DFT results

Within LDA on r²SCAN+rVV10 geometries, a (001)-oriented polar orthorhombic Hf₀.₅Zr₀.₅O₂ film (space group Pca2_1) between two short-circuited RuAl(110) electrodes (8 cation planes thick, ordered alloy, CsCl-type RuAl strained to fit the film, abrupt single-domain model, polarization counted from cubic fluorite, with 1/2 O added and 1/2 H added for each outermost cation at its top interface) (remark: not checked against measurements) is found to have a difference in electron barrier height averaged over both contacts (upward minus downward polarisation) of 0.08 eV and an energy asymmetry between the polar states, E(Pup) − E(P_down) of -0.18 J m⁻². Within HSE06, As on Si's site next to C on O's site in α-quartz SiO2 (P3221) (in its lowest form at each charge) (remark: the supercell may bias an open shell's anisotropy; not checked against measurements) is found to have a slope of the defect formation energy versus biaxial strain in the (001) plane (tensile positive) for charge state 0 of -140 meV/%, a rate of change of the formation energy with uniaxial-stress tensile strain along [100], q = 0, lowest value over orientations of -101 meV/% and a strain sensitivity of the defect formation energy under [100] uniaxial tensile stress, signed maximum over orientations (q = 0) of -1 meV/%. an unsupported (001) nanosheet comprising 6 cationic layers of orthorhombic Pca21-HfO₂ (polar axis c, 1×2 cell, with 2 × (OH⁻ added on the positive face and H⁺ added on the negative face), doped with 2 N for O and 1 O vacancy per 52 Å² cell, dopants in the middle layers) was studied in r²SCAN+rVV10 (remark: not checked against measurements; the doped film is only metastable), where its mean Δ bond vector, doped vs undoped, cation layer 1 from the positive end of the polarization equals 0.03 Å, its mean Δ bond vector, doped vs undoped, cation layer 2 from the positive end of the polarization equals 0.04 Å, its mean Δ bond vector, doped vs undoped, cation layer 3 from the positive end of the polarization equals 0.14 Å, its mean Δ bond vector, doped vs undoped, cation layer 4 from the positive end of the polarization equals 0.26 Å, its mean Δ bond vector, doped vs undoped, cation layer 5 from the positive end of the polarization equals 0.42 Å and its mean Δ bond vector, doped vs undoped, cation layer 6 from the positive end of the polarization equals 0.36 Å. Within r²SCAN on HSE06 geometries, Ir on Zr's site in monoclinic ZrO2 (P21/c) (charge 0, spin 1/2, about C1 symmetry, nucleus: Zr with 7 O at 2.05 to 2.26 Å, 3.2 Å from the atom with the most spin) is found to have a site spin magnetisation (Voronoi-cell integration) of 0.003 electrons. Within HSE06 on r²SCAN geometries, a Zn atom (bonded to 4 O; 3.90 Å from the defect) at interstitial H (charge -1; as a hydroxyl; nearest metals Zn at 2.4 Å, Zn at 2.5 Å, Zn at 2.6 Å, Zn at 2.6 Å and Zn at 2.8 Å) in amorphous Ga-Zn mixed oxide with a molar Ga-to-Zn ratio of 1:5 (remark: such values missed their lab check; a learned potential made the glass; it may ionize in a larger cell; metals trap two of the electrons, and in HSE06 such forms are almost never as stable as charge +1; includes a lasting rearrangement of the glass; the sign means little, as η is near 1) is found to have a QCC C_Q for Zn-67 of -24.9 MHz. Within RPBE on r²SCAN geometries, Sc incorporated on the Al sublattice (ScAl) in rhodium aluminide (Pm3̄m) (remark: not checked against measurements) is found to have a dissolution energy of Sc with elemental bulk Sc and Al as reference states of 0.13 eV. Mo on In's site next to interstitial F in bixbyite In2O3 (Ia-3) (charge +1, spin 1/2, on the In site with 6 O at a mean 2.19 Å, about C1 symmetry, nucleus: In with 6 O at 2.11 to 2.27 Å, 3.39 Å from the atom with the most spin) was studied in DD-PBE0 on HSE06 geometries (remark: the isotropic part lacks core polarization), where its ¹¹⁵In isotropic hyperfine constant equals 109 MHz and its ¹¹⁵In anisotropic HF coupling A_aniso (A∥ = A_iso + 2A_aniso) equals 3.37 MHz. Al on Hf's site next to N on O's site in HfZrO4 (Pc) (polar orthorhombic phase, Hf and Zr in alternate (001) planes, charge -1, spin 1/2, on the O site with 2 Hf and 1 Zr at a mean 2.11 Å, about C1 symmetry, nucleus: O with 1 Al at 1.99 Å, 1 Hf at 2.01 Å and 1 Zr at 2.14 Å, 2.64 Å from the atom with the most spin) was studied in PBEsol on HSE06 geometries (remark: this charge is never the stable one), where its a_iso(¹⁷O) equals -7.04 MHz, its anisotropic ¹⁷O hyperfine coupling constant b (A∥ = a + 2b) equals -6.12 MHz and its site spin magnetisation (Voronoi-cell integration) equals 0.037 electrons. A Zn atom (bonded to 4 O; 3.64 Å from the defect) at interstitial H (charge -1; as a hydroxyl; nearest metals Zn at 2.4 Å, Ga at 2.4 Å, In at 2.6 Å, In at 2.8 Å and Zn at 3.0 Å) in amorphous 2:1:3 indium-gallium-zinc oxide was studied in LAK on r²SCAN geometries (remark: such values missed their lab check; a learned potential made the glass; metals trap two of the electrons, and in HSE06 such forms are almost never as stable as charge +1; the sign means little, as η is near 1), where its QCC C_Q for Zn-67 equals -20.1 MHz. An O atom (bonded to 2 Ga and 1 Zn; 3.62 Å from the defect) at interstitial H (charge -1; as H on metal; nearest metals Ga at 1.8 Å, Zn at 1.8 Å, Zn at 2.8 Å, In at 2.9 Å and Ga at 3.1 Å) in amorphous 1:3:2 indium-gallium-zinc oxide was studied in HSE06 on r²SCAN geometries (remark: such values missed their lab check; a learned potential made the glass; usually not the lowest form at this charge), where its ¹⁷O QCC (C_Q) equals 4.31 MHz. the Si–Si cleavage step in silicon wet etching by aqueous HF₂⁻ with NH₄⁺ (cluster model SiHF₂-SiH₃) (3 additional explicit water molecules, 1 M preassociated etchant, associative pathway) was studied in r²SCAN-D4/SMD//B3LYP-D4 (remark: this method missed its lab check), where its G(reactant complex) − G(separated reactants) at 25 °C equals 22.2 kJ mol⁻¹, its ΔG‡(TS1) vs. separated reactants (Si–F formation, 25 °C) equals 26.5 kJ mol⁻¹, its G(first intermediate, adduct) − G(separated reactants) at 25 °C equals -4.7 kJ mol⁻¹, its ΔG(separated reactants → TS2) for Si–F bond formation with transfer of H at 25 °C equals 29.6 kJ mol⁻¹, its G(INT2, adduct) − G(separated reactants) at 25 °C equals 22.1 kJ mol⁻¹ and its free energy of the third TS referenced to infinitely separated reactants (Si–Si breaks) at 25 °C equals 57.1 kJ mol⁻¹. The Y-Ga pair (YAl–GaAl) in aluminum nitride (charge +1, spin 1/2, about C1 symmetry, nucleus: Al with 4 N at 1.85 to 1.91 Å, 1.91 Å from the atom with the most spin) was studied in r²SCAN on HSE06 geometries, where its aluminum-27 nuclear quadrupole coupling eQV_zz/h equals 6.87 MHz and its site spin magnetisation (Voronoi-cell integration) equals -0.006 electrons. Within RPBE, Sb_4 supported on the 0.25 ML (2×2) phase of hcp-bound O on Ru(0001) (lowest-energy isomer identified, without surface reaction) (remark: the same calculation in r2SCAN+rVV10 missed its lab check) is found to have an energy released per atom when isolated adatoms aggregate into the cluster (positive if exothermic) of -0.26 eV, an energy to remove one atom from the cluster as an isolated adatom of -0.73 eV and an E_bind per atom, free-atom reference (positive = stable) of 3.06 eV. one Pd solute atom at a substitutional site 1.7 Å under the FM Ni(100) surface was studied in RPBE on rescaled rev-vdW-DF2 geometries (remark: the same calculation in rev-vdW-DF2 missed its lab check on pure metals), where its E_sub (Pd from Pd(s), Ni to FM Ni(s)) equals 0.26 eV and its segregation energy E_seg with respect to the same type of site at a depth of 5.2 Å (negative if this site is favoured) equals 0.06 eV. Within ωB97M-V//ωB97X-D3(BJ), the gas-phase dissociation YCl2(NMe2) → YCl2 + NMe2 (remark: not checked against measurements) is found to have a D_0 of 3.81 eV. Li incorporated on the Ga sublattice (LiGa) in ordered Ga₀.₂₅Al₀.₇₅P (P4̄3m) (ordered phase of the alloy) was studied in HSE06 (remark: a charge may not be stable), where its trap level Et − Ev (4+/0) equals 0.16 eV and its trap depth Ec − Et (4+/0) equals 2.15 eV. a single Zr atom adsorbed on Cu(110) was studied in r²SCAN+rVV10 (remark: this method missed its lab check on barriers; the adatom is metastable, as it's lower once it enters or rearranges the surface), where its activation energy for adatom hopping along the easiest direction equals 0.067 eV, its hopping barrier in the direction with the second-lowest diffusion barrier equals 1.822 eV and its barrier for replacement of a surface-layer atom by the adatom (exchange process) equals 0.071 eV. layered hexagonal (held flat) AlN with Y on 8.33% of the cation sites (clamped to the wurtzite phase's (0001) plane at +2% biaxial strain, one quasi-random Al44Y4N48 cell) was studied in LDA (remark: not checked against measurements), where its a-axis lattice constant equals 3.212 Å and its c-axis length equals 4.354 Å. Within LAK ΔSCF on r²SCAN geometries, a Zn atom (neighbours O at 1.87, 1.94, 1.99 and 2.23 Å; nearest metal Zn at 2.62 Å) in amorphous 2:1:2 indium-gallium-zinc oxide (pristine structure from quench run 5) (remark: not checked against measurements; a learned potential made the glass) is found to have an EB(Zn 2p) − ⟨EB(Zn 2p, defect-free film)⟩ of 0.27 eV. An ordered monolayer of the phosphonic acid C11H25O4P (R-PO(OH)2 → RPO3H* + H*, R = 11-hydroxyundecyl, H* on a surface anion) on bare TiO₂(110) in the rutile structure (packing density 5.23 molecules/nm², 2 per supercell) was studied in optB88-vdW on rev-vdW-DF2 geometries (remark: this kind of calculation missed its lab check; sensitive to the slab's thickness; such changes were mostly too negative; not every molecule is bonded to the surface; protons moved, so the layer isn't quite the equation's product), where its ΔΦ (vacuum level shift, no band bending) equals -0.23 eV. pentatungsten trisilicide (I4/mcm) (W₅Si₃-type crystal, [110] tensile test, cell otherwise free to relax) was studied in r²SCAN, where its softest optical mode frequency at Γ, 7.5% tensile strain, imaginary values negative equals 2.32 THz and its softest optical mode frequency at Γ, 10% tensile strain, imaginary values negative equals 1.66 THz. the formation of the loosely bound complex Cu(NH₃)⁻ and a free Cl atom by DEA to CuCl(NH₃) in the gas phase was studied in PBE0-D3(BJ)//ωB97X-D3(BJ) (remark: not checked against measurements), where its 0 K thermochemical threshold energy equals 4.06 eV. Within r²SCAN, the recoil ejection of SiH2 from the surface of bare buckled-dimer Si(100)-p(2×2) + H (8.5 nm⁻²) (recoil group: whole SiH₂, direction: outward normal, Si-Si bonds to surface: 2, depth of group's Si below highest atom: 1.28 Å, cell: 1.18 nm², temperature: 0 K) (remark: Bader's method divides the host's own bonds unreliably) is found to have a Bader effective charge of the struck silicon atom before momentum transfer of 1.22 e and an average QTAIM charge of the Si atoms directly bonded to it before the impulse of 0.03 e. Within RPBE//r²SCAN+rVV10, the reaction OH* + H2O2 → OOH* + H2O (surface group's replacement) on hydroxylated hexagonal La₂O₃(0001) (10.0 OH nm⁻²) (1.20 nm² surface cell) (remark: not checked against measurements; a higher saddle may lie on the way; the barrier may be largely the molecule's release from another site; the product isn't quite the equation's) is found to have an activation barrier from the adsorbed state of 0.38 eV, an energy of the transition state above the separated reactants of -0.16 eV, a reverse barrier from the adsorbed products of 0.00 eV and an effective energy barrier including the desorption step (largest climb from any state to any later state) of 0.38 eV. Within rev-vdW-DF2, an adsorbed Ti atom on the Al-terminated Al₃Ti(110) surface precovered with 10.7 C atoms/nm² (surface cell area 1.4 nm²) (remark: the surface itself rearranges; the layer has a lower arrangement that the search missed; may include a further rebuilding of the surface) is found to have a work function change upon adsorption, ΔΦ of -0.15 eV and a highest harmonic wavenumber of the adsorbate of 321 cm-1. Within r²SCAN+rVV10, the band of the C-H stretch of CH3 bonded to Mo and Si (the higher in wavenumber of 2 such; 2 modes per cell) at the reacting site after the step SiMe3(NMe2) → SiMe3* + NMe2* on Mo(110) (clean) (cell area 1.1 nm²) (remark: not checked against measurements; the product may have lower forms) is found to have an infrared intensity per cell for polarization perpendicular to the surface of 9.6 km/mol. Within PBEsol on r²SCAN+rVV10 geometries, a coherent rutile TiO₂/GeO₂ multilayer with periodic (101) stacking (fully relaxed P21/c cell, 3/1 cation-plane repeat, ideal rutile coordinate system) (remark: not checked against measurements) is found to have a mean Born dynamical charge of titanium in the a direction of 5.84 e, a ⟨Z*bb⟩ of Ti of 6.01 e, a mean cc component of the Born effective charge tensor of Ti of 6.79 e, a mean Born dynamical charge of germanium in the a direction of 4.60 e, a ⟨Z*bb⟩ of Ge of 4.49 e and a mean cc component of the Born effective charge tensor of Ge of 5.85 e. Sc/V co-substituted Pca2₁ HfO₂ (Sc on 3.12% of cation sites, V on 3.12% of cation sites) (mechanically free, single SQS configuration Hf₃₀ScVO₆₄, uniform polarization flip, spacer layers turn polar and polar layers turn into spacers) was studied in PBEsol (remark: not checked against measurements), where its energy difference between the reversed and initial states at fixed dopant positions equals -0.7 meV per formula unit and its Ps = ΔP/2 along the c axis equals 51.0 μC cm⁻². Within r²SCAN+rVV10, a monolayer of NbOI₂-type TaOClI (Cl and I on alternate bridges, with the metals paired across Cl) (optimized from a polar starting geometry) (remark: this method missed its lab check; it has no polar well) is found to have a polar displacement of the metal atoms along the metal–oxygen chains of 0.000 Å. Cu substituting for Sc at the Al₃Sc(111)/N-terminated WC-type TaN(0001) coincidence interface (most favorable segregation site, 1 solute per 0.87 nm², supercell with 1:4 surface cells, rotation angle 0°, in-plane strains in TaN of -1.6% and -1.6%) was studied in r²SCAN (remark: an idealized interface, with no sites tried inside the TaN), where its d_min(Cu-Al) at the Cu solute equals 2.43 Å, its d_min(Cu-N) at the Cu solute equals 2.53 Å, its QTAIM charge of the Cu solute equals -1.08 e and its Voronoi cell volume of the Cu solute equals 13.5 Å³. the reaction Si₂Cl₆* → SiCl₂SiCl₃* + Cl* on Co/Si-terminated CoSi(100) precovered with 6.8 Cl per nm² (surface cell area 1.17 nm²) was studied in rev-vdW-DF2 (remark: this method missed its lab check on clean surfaces' barriers; it binds differently on the clean surface), where its transition-state energy relative to that on the clean surface, both referenced to the gas phase equals 3.38 eV. The reaction Sc(CF3COO)* + F* + CF3COOH(g) → Sc(CF3COO)2* + HF(g) at a top Sc atom (originally bonded to 5 F) on ScF3(100) at its fivefold site (1.62 nm² cell) was studied in r²SCAN+rVV10 (remark: not checked against measurements; a state may be metastable; includes a rearrangement of the surface), where its energy of reaction for ligand uptake equals -0.19 eV.